CuNiF₄ (copper nickel fluoride) (P4̄2₁m, #113) / r²SCAN / formation energy -2.03 eV/atom
Na₃SbO₄ (P2/c, #13), spin-restricted / GGA-PBE / formation energy -1.62 eV/atom [measured: Na3SbO4 (phase not stated): formation enthalpy = -352 kcal/mol (298 K)]
cubic Rb₂TiF₆ / r2SCAN+U / formation energy -3.50 eV/atom
Mn₂Co₂RhSb (manganese cobalt rhodium antimonide) (P4mm, #99) / r²SCAN / formation energy -0.28 eV/atom
CoO(OH) (Pnma, #62), spin-restricted / r2SCAN+U / formation energy -1.17 eV/atom
Li₂YScMg₂Si₃ (Pm, #6) / GGA-PBE / formation energy -0.43 eV/atom
Ba3SiO (Pnma) / r²SCAN / formation energy -1.40 eV/atom
Mg-Pd compound Mg₄Pd₅ (I4/mmm, #139) / r²SCAN / formation energy -0.66 eV/atom
FeNiB₂ (iron nickel boride) (Pmc2₁, #26) / r²SCAN / formation energy -0.24 eV/atom
CrAsO₄ (P2₁/c, #14) / GGA-PBE / formation energy -1.48 eV/atom [measured: CrAsO4 (phase not stated): formation enthalpy = -1062.1 kJ/mol (298.15 K)]
Li₂NiMnO₄ (lithium nickel manganese oxide) (Imma, #74) / r2SCAN+U / formation energy -1.92 eV/atom
TlS (thallium sulfide) (P2₁/c, #14) / r2SCAN+rVV10 / formation energy -0.28 eV/atom [measured: TlS (I4/mcm): formation enthalpy = -52.72 kJ/mol, or -0.2732 eV/atom (298 K)]
Tl₃CdF₅ (thallium cadmium fluoride) (P4/nmm, #129) / r2SCAN+rVV10 / formation energy -2.08 eV/atom
RbB₅C (I4/mmm, #139) / r²SCAN / formation energy -0.10 eV/atom
La₂Hf₂Ta₂N₅ (lanthanum hafnium tantalum nitride) (R3̄m, #166) / r²SCAN / formation energy -1.53 eV/atom
Cs2ZnMnF6 (P4/mmm) / r²SCAN / formation energy -2.87 eV/atom
Lu₂CuRuO₆ (lutetium copper ruthenium oxide) (P2₁/c, #14) / HSE / formation energy -2.28 eV/atom
LiVN (lithium vanadium nitride) (P4/nmm, #129) / r²SCAN / formation energy -0.68 eV/atom
Bi₂O₃ (bismuth oxide) (C2, #5) / GGA-PBE / formation energy -1.11 eV/atom [measured: Bi2O3 (P21/c): formation enthalpy = -573.9 kJ/mol]
ordered K₀.₅Li₁.₅S (Pmn2₁, #31) / r2SCAN+rVV10 / formation energy -1.37 eV/atom
Cs₃RbBiH (cesium rubidium bismuth hydride) (Cmc2₁, #36) / r2SCAN+rVV10 / formation energy -0.43 eV/atom
NaIO₄ (P2₁/c, #14) / GGA-PBEsol / formation energy -0.69 eV/atom [measured: NaIO4 (I41/a): formation enthalpy = -429.28 kJ/mol (298 K)]
KF₃ (potassium fluoride) (Im3̄, #204) / GGA-PBE / formation energy -1.25 eV/atom
ScMoF₆ (scandium molybdenum fluoride) (Fm3̄m, #225) / r2SCAN+U / formation energy -3.53 eV/atom
Cs₂HgNiCl₆ (cesium mercury nickel chloride) (Fm3̄m, #225) / r2SCAN+rVV10 / formation energy -1.56 eV/atom
SrBCCl (Cmce) / r²SCAN / formation energy -1.30 eV/atom
Ba18Dy7Ga5O36 (Amm2) / HSE / formation energy -2.77 eV/atom
Ni2Mn3O8 (R-3m) / r²SCAN / formation energy -1.74 eV/atom
BaCdAu₂(CN)₆ (P1, #1) / r²SCAN / formation energy 0.04 eV/atom
CeCl₂F (C2/c, #15) / r²SCAN / formation energy -3.26 eV/atom
Ba₂PtI₂ (barium platinum iodide) (P3̄m1, #164), spin-restricted / r2SCAN+rVV10 / formation energy -1.42 eV/atom
K₄BaI₅ (potassium barium iodide) (P4/nmm, #129) / r²SCAN / formation energy -1.67 eV/atom